Computed values

r2SCAN+rVV10 predicts that CsSbCl$_{6}$ (C2/c) has a hole effective mass along a direction 17° from [101] of 3.8 m_0, a b-axis hole mass m$_{h}$,b of 11 m_0 and a hole effective mass along a direction 17° from [10$\bar{1}$] of 12 m_0.
r2SCAN+rVV10 gives SnBi$_{2}$BaS$_{6}$ (R3) an ab-plane hole mass of 0.62 m_0 and a c-axis hole effective mass of 0.41 m_0.